1. 4H-SiC [P63mc], Li on C's site, 4H polytype, quasi-cubic (k) C site, charge -1, Li relaxed off the site, like an interstitial beside a vacancy, no free-carrier scattering, 1e20 defects/cm³, 300 K, relaxation-time approximation: HSE06 (partly with r2SCAN force constants) + T-matrix and Boltzmann transport (remark: the same calculation in r2SCAN missed its lab check on dopants that give free carriers; the defect's scattering is probably a little low; from a small supercell, whose images affect the defect strongly) phonon frequency at 50% cumulative lattice thermal conductivity 2.6 THz, phonon mean free path Λ corresponding to a normalized cumulative thermal conductivity of 50% 1700 nm